DFT results

amorphous SiO2 with 4.1 OH per nm², band of the Si-O stretch of O bonded to Hf and Si (mixed with the Si-O stretch of OH bonded to Si; the lower in wavenumber of 2 such; 4 modes per cell) at the reacting site after the step O-H* + (O)2Hf(C5H5)(NMe2)* → (O)3Hf(C5H5)* + HNMe2 (earlier: HfCp(NMe2)3 binds at O-H and loses NMe2 as HNMe2, then the grafted group loses NMe2 as HNMe2 to another O-H), 1.5 nm² cell by GGA-PBEsol (remark: such values missed their lab check in r2SCAN+rVV10; one small patch, and a learned potential made the glass; the product may have lower forms) => ω_harm (intensity-weighted mean) 923 cm^-1